Simulation summary

[DFT (PBEsol)] Ga2B2As3Sb [P3m1], -1% biaxial strain in the (10-10) plane: volume = 18.8 Å^3/atom